Calculations on neodymium rhenium boride (Nd2Re3B6) (No. 15) with DFT (r2SCAN) yield an interband imaginary permittivity ε″ at 3 eV of 16 and an interband imaginary permittivity ε″ at 5 eV of 11.